First-principles data

HgZn$_{2}$S$_{3}$ (space group R3), neutral mercury-site vacancy (site 2 of 2), 24-atom supercell; DFT-HSE06; calculated max. energy gap near E$_{F}$ 1.879 eV; calculated energy gap between occupied and unoccupied states 0.000 eV
Ga$_{2}$Al$_{4}$AsSb$_{5}$ (space group P3m1), neutral gallium-on-aluminum antisite defect (site 3 of 4), 36-atom supercell; DFT-r2SCAN; calculated max. energy gap near E$_{F}$ 0.387 eV; calculated energy gap between occupied and unoccupied states 0.387 eV
CuGa$_{2}$AsSe$_{2}$ (space group I-4m2), chlorine substitutional on selenium, site fraction 1/10; DFT-HSE06; calculated max. energy gap near E$_{F}$ 0.780 eV; calculated energy gap between occupied and unoccupied states 0.000 eV
Sn$_{3}$ZnO$_{4}$ (space group Amm2), gallium substitutional on zinc (site 1 of 2), site fraction 1/4; rVV10 (remark: doubtful); calculated max. energy gap near E$_{F}$ 0.235 eV
Rb$_{2}$ZnTe$_{2}$ (space group Ibam); DFT-r2SCAN; calculated max. energy gap near E$_{F}$ 2.577 eV; calculated energy gap between occupied and unoccupied states 2.577 eV
In$_{3}$Ga$_{2}$AlAs$_{6}$ (space group P2), lead substitutional on indium (site 2 of 2), site fraction 1/6; DFT-HSE06; calculated max. energy gap near E$_{F}$ 0.248 eV; calculated energy gap between occupied and unoccupied states 0.000 eV
KLiCd$_{3}$O$_{4}$ (space group Cm); HLE16; calculated max. energy gap near E$_{F}$ 2.227 eV; calculated energy gap between occupied and unoccupied states 2.227 eV
MgLa2TiO6 (space group P21/c), Lu substituting for La, 1 in 8; r²SCANh; calculated max. energy gap near E$_{F}$ 4.660 eV; calculated energy gap between occupied and unoccupied states 4.660 eV